DFT results

1. sinoite (disilicon dinitride oxide): PBEsol theoretical energy gap 4.94 eV